DFT results

Within r2SCAN on HSE06 geometries, the S–Hf complex (S_O–Hf_Si) in quartz (SiO₂) in P3₂21, No. 154 (q = -1, S = 1/2, approximately C1 symmetry) (remark: this charge is never the stable one) is found to have a total net spin on hafnium atoms of 0.41 electrons, a total net spin on oxygen atoms of 0.26 electrons, a total net spin on sulfur atoms of 0.12 electrons and a total net spin on silicon atoms of 0.22 electrons.

Ti on Hf's site next to interstitial O in monoclinic HfO2 in P21/c (charge -1, spin 1/2, about C1 symmetry) was studied in HSE06 hybrid DFT (remark: this charge is never the stable one), where its total net spin on hafnium atoms equals -0.04 electrons, its total net spin on oxygen atoms equals 1.04 electrons and its total net spin on titanium atoms equals 0.00 electrons.

Hf on La's site next to Y on La's site in hexagonal La2O3 in P-3m1 (charge 0, spin 1/2, about C1 symmetry) was studied in HSE06 hybrid DFT, where its total net spin on hafnium atoms equals 0.00 electrons, its total net spin on lanthanum atoms equals 0.48 electrons, its total net spin on oxygen atoms equals 0.45 electrons and its total net spin on yttrium atoms equals 0.07 electrons.

Within DD-PBE0 on HSE06 geometries, the P–La complex (P_Si–La_Hf) in HfSiO₄ in I4₁/amd, No. 141 (q = +1, S = 1/2, approximately C_2v symmetry) is found to have a total net spin on hafnium atoms of -0.03 electrons, a total net spin on lanthanum atoms of 0.03 electrons, a total net spin on oxygen atoms of 1.02 electrons, a total net spin on phosphorus atoms of 0.00 electrons and a total net spin on silicon atoms of -0.02 electrons.

Substitutional S on the O site in ordered Hf₀.₅Zr₀.₅O₂ in Pc, No. 7 (spin-1/2 center of approximate C1 symmetry in the +3 charge state, on the O site bonded to 2 Hf and 1 Zr (mean bond length 2.11 Å), polar o-phase, Hf and Zr ordered on alternate (001) planes) was studied in r2SCAN on HSE06 geometries (remark: this charge is never the stable one), where its total net spin on hafnium atoms equals 0.09 electrons, its total net spin on oxygen atoms equals 0.47 electrons, its total net spin on sulfur atoms equals 0.43 electrons and its total net spin on zirconium atoms equals 0.02 electrons.